Computed values

With r²SCAN, we obtain for W2Nb2C3 [C2/m] a volume of 12 Å³ per atom. Calculations on BaCuO2 [P4/nmm] with GGA-PBEsol yield a density of states within about 0.2 eV of the Fermi level of 0.623 states/eV per atom, a spin polarisation near the Fermi level of -5.67 % and a largest spin moment on one atom of 0.066 μB. Calculations on a 2D slab of neptunium triiodide (NpI3) with PBEsol+U yield an electron affinity of 3.9 eV. Calculations on Ni3Te4 [R-3m] with rev-vdW-DF2 yield an energy of formation of -0.2 eV per atom. With r2SCAN+D3(BJ), we obtain for face-centered cubic argon (P = 2 GPa) (remark: doubtful) a lattice constant a of 4.865 Å, a density of 2.304 g/cm³, a mean distance to the nearest neighbour of 3.440 Å, a shortest distance from Ar to its first shell of neighbours of 3.440 Å, a longest distance from Ar to its first shell of neighbours of 3.440 Å and a change in volume of -22.46 %. Experiment gives Ar (fcc, Fm-3m) at ambient pressure a = 5.31 Å. Experiment gives Ar (solid, Fm-3m) at ambient pressure a density of 1.65 g/cm³ (frozen solid). With SG4, we obtain for TiPtAu7 [Imm2] (remark: doubtful: it relaxed to a cell whose proportions differ from the given one's by over 8%) a computed band gap of 0.0 eV. Calculations on PdPtOCl2 [C2/c] with r²SCAN yield a volume of 20 Å³ per atom. With HSE06+D3, we obtain for C4H4N8 [P21/c] a mean electron mass of 1.72 electron masses. With WC, we obtain for NaCrSe2 [R-3m] a largest spin moment on one atom of 2.791 μB, a magnetocrystalline anisotropy (positive for an easy axis) of 0.006 meV/atom, a magnetocrystalline anisotropy per volume (positive for an easy axis) of 0.050 MJ/m³ and an orbital moment of the most magnetic element of 0.000 μB. Experiment gives it an ordered moment of 2.36 μB (for Cr, powder neutron diffraction). Calculations on Gd6TaO12 [R-3] with MACE-MPA-0 (machine-learned potential) (remark: without LO-TO splitting) yield a top optical phonon of 702 cm⁻¹. With HISS+SOC, we obtain for WCo3Si5 [I-4m2] (+1.6% biaxial strain parallel to (001), zero out-of-plane strain) a density of states within about 0.2 eV of the Fermi level of 0.204 states/eV per atom. With PET-MAD-S 1.6 (machine-learned potential), we obtain for Mg2Sc2Hf [I4/mmm] an elastic constant C44 of 48.42 GPa, a Poisson's ratio (Hill average) of 0.278, a longitudinal speed of sound in a polycrystal of 4.381 km/s, a transverse speed of sound in a polycrystal of 2.429 km/s and an elastic Debye temperature of 281.5 K. Calculations on C20H16 [P-1] with HISS (remark: doubtful) yield a hole mass (harmonic mean over directions) of 2.895 m_e. Calculations on B2 HfRu [Pm-3m] with GGA-PBEsol (remark: without LO-TO splitting) yield a top optical phonon of 172 cm⁻¹. Calculations on FePd2Rh [I-4m2] with v2-sregTM yield a net moment of 1.0 μB per atom. Calculations on InGe2Te3 [Immm] (+3% (001) biaxial strain) with PET-OMat-S (machine-learned potential) yield a volume of 29 Å³ per atom. With MACE-MPA-0 (machine-learned potential), we obtain for Lu3AlO [Pm-3m] a longitudinal speed of sound in a polycrystal of 4.033 km/s, a transverse speed of sound in a polycrystal of 2.345 km/s and an elastic Debye temperature of 283.7 K. With r²SCAN, we obtain for Ti2Ag3 [I4/mmm] (P = 10 GPa) a volume of 16 Å³ per atom. With r²SCAN, we obtain for FrTlMnF5 [Pmmm] a computed band gap of 1.7 eV. With r²SCAN, we obtain for In3S4 [Fd-3m] (uniaxially strained by -0.5% along [001]) a density of states within about 0.4 eV of the Fermi level of 0.329 states/eV per atom, an energy relative to the unstrained cell of 0.054 meV/atom and a uniaxial stress, positive in tension of -0.163 GPa. With GGA-PBEsol, we obtain for BaBi2O6 [P-31m] (remark: without LO-TO splitting) a top optical phonon of 555 cm⁻¹. With r²SCAN, we obtain for Pb3ZnSe3Te [Pm] a mean electron mass of 0.77 electron masses. Calculations on HfZr3Ti4Ge4 [Amm2] (-1.2% (010) biaxial strain) with PET-OMat-S (machine-learned potential) yield a volume of 18 Å³ per atom. Calculations on SrPdCuZn [R3m] with r²SCAN yield a computed band gap of 0.0 eV.